DFT results

* Mo2NSnTa in P4/nmm, no. 129, (001) surface: DFT-r2SCAN E_vac − E_F 4.95 eV
* Cl5FN3Nb4Ti2 in P-1, no. 2, (001) surface: r2SCAN+D4 E_vac − E_F 4.13 eV
* Al2Zn in P-3m1, no. 164, (0001) surface, alternative termination: DFT-r2SCAN E_vac − E_F 3.97 eV
* Hf2MnIr in P4/mmm, (211) surface, no spin: DFT-r2SCAN E_vac − E_F 3.59 eV
* Mo3Pd2 in I4/mmm, no. 139, (110) surface: DFT-r2SCAN E_vac − E_F 4.61 eV
* LaN5NbTi3 in Pmmn, no. 59, (001) surface: DFT-r2SCAN E_vac − E_F 1.63 eV
* CoTe3 in P21/c, no. 14, (100) surface, nonmagnetic calculation: r2SCAN+rVV10 E_vac − E_F 5.27 eV
* Rh5Pt2 in R-3m, (0001) surface: DFT-r2SCAN E_vac − E_F 5.56 eV
* Hf5N4Zr in Pmmm, no. 47, (130) surface: DFT-r2SCAN E_vac − E_F 3.06 eV
* Ni20InSn2B6 in Fm-3m, (110) surface, no spin: DFT-r2SCAN E_vac − E_F 4.75 eV
* Cu3La in R-3m, no. 166, (10-11) surface: r2SCAN+rVV10 E_vac − E_F 2.67 eV
* Mg2Zn in Ibam, (010) surface: DFT-r2SCAN E_vac − E_F 3.56 eV